{"compound": "clean W(110) surface", "system": "reaction Ru(tmm)(CO)3 → C7H5O3Ru* + H* (by C-H scission; Ru(tmm)(CO)3 = tricarbonyl(trimethylenemethane)ruthenium) at a full inhibitor layer of pyridine (bound by pyridine → C5H4N* + ½ H2; 4.7 per nm²), less one molecule per cell,, A = 1.48 nm², P = 10 Pa", "method": "transition-state theory on optB88-vdW//r2SCAN+rVV10", "remark": "not checked against measurements; assumes that the H is carried off; the inhibitors move aside, over an unknown barrier; the top may be a constrained point on the way into the layer; with estimated vibrations", "log10 of the net rate per site in s⁻¹ at 150 °C, for this reaction in the absence of competing ones": -1.0, "log10 of the net rate per site in s⁻¹ at 250 °C, for this reaction in the absence of competing ones": -1.4, "log10 of the net rate per site in s⁻¹ at 350 °C, for this reaction in the absence of competing ones": -1.7}
{"compound": "OH-terminated monoclinic HfO2(-111) (2.3 terminal and 2.3 bridging OH nm⁻²)", "system": "reaction O-H* + HfCp(NMe2)3 → O-Hf(C5H5)(NMe2)2* + HNMe2 (HfCp(NMe2)3 = (cyclopentadienyl)tris(dimethylamido)hafnium), in-plane cell area 1.31 nm²", "method": "rev-vdW-DF2//r2SCAN+rVV10", "remark": "not checked against measurements", "ΔE, separated reactants → adsorbed products [eV]": -1.37, "energy of the separated products relative to the separated reactants [eV]": -0.71, "desorption energy E_des of the gas-phase product [eV]": 0.66}
{"compound": "bare Ru(0001)", "system": "RuO4 adsorbed on a full inhibitor layer of 1-hexyne (bound by BuCCH → C6H9* + ½ H2; 6.3 per nm²), less one molecule per cell,, 1.57 nm² cell, gas at 10 Pa", "method": "transition-state theory on optB88-vdW//r2SCAN+rVV10", "remark": "not checked against measurements; it binds more strongly between the inhibitors; the adsorbed precursor is ionized, so this holds only at about one per cell; with estimated vibrations", "log10 θ_eq of the intact molecule at 250 °C, neglecting reactions": -3.8}
{"compound": "amorphous SiO2 with 4.1×10¹⁴ OH/cm²", "system": "reaction O-H* + Ru(EtCp)2 → O-Ru(EtCp)* + EtCpH (Ru(EtCp)2 = bis(ethylcyclopentadienyl)ruthenium) at a full inhibitor layer of benzoic acid (bound by PhCOOH + OH* → C7H5O2* + H2O; 3.4 per nm²), less one molecule per cell,, A = 1.45 nm², P = 10 Pa", "method": "transition-state theory on optB88-vdW//r2SCAN+rVV10", "remark": "not checked against measurements; one patch of a glass that a learned potential made; the slab has a lower form; with estimated vibrations", "E_a(from adsorbed state, 250 °C) in the Arrhenius rate law [eV]": 3.73, "log10 of the first-order rate constant for reaction of the adsorbed species, in s⁻¹, at 250 °C": -24.9, "base-10 logarithm of the reverse rate coefficient in s⁻¹ at 250 °C": 6.7, "log10 of the reaction probability at 250 °C": -28.8}